Compound	System	Theory	Result
intermediate complex on the reactant side of the transition state for the gas-phase insertion Al(CH3)2Cl + SiH2 → Al(SiH2CH3)(CH3)Cl	S = 0	ωB97X-D3(BJ)	r(Al–C) of the scissile bond 1.94 angstrom; Mayer bond order (MBO) of the Al–C bond cleaved during the reaction 1.11; aluminum–silicon distance for the bond that the reaction forms 2.83 angstrom; Mayer bond index of the Al-Si bond that the reaction creates 0.24; silicon–carbon distance for the bond that the reaction forms 3.97 angstrom; Mayer bond index of the Si-C bond that the reaction creates 0.00
reactant complex of the gas-phase ligand exchange Ni(EtCp)2 + AlH3 → NiH(EtCp) + AlH2(EtCp)	triplet state	ωB97X-D3(BJ)	aluminum–carbon distance for the bond that the reaction forms 2.33 angstrom; Mayer bond index of the Al-C bond that the reaction creates 0.38
the transition state of the gas-phase reaction Al(CH3)3 + cyclo[OSiH2OSiH2] → Al(OSiH2OSiH2CH3)(CH3)2	singlet path; second reactant: a molecular model of a siloxane ring of two Si; surface modeled: silica	ωB97X-D3(BJ)	Al-C distance (breaking bond) 2.21 angstrom; Al–C Mayer BO (bond being broken) 0.42; Si-O distance (breaking bond) 1.91 angstrom; Si–O Mayer BO (bond being broken) 0.56; length of the developing aluminum–oxygen bond 1.79 angstrom; Mayer bond order of the forming Al-O bond 0.73
product complex (PC) for the ligand exchange In(CH3)3(g) + AlI3(g) → In(CH3)2I(g) + Al(CH3)I2(g)	S = 0	ωB97X-D3(BJ)	aluminum–carbon distance for the bond that the reaction forms 1.94 angstrom; Mayer bond index of the Al-C bond that the reaction creates 1.17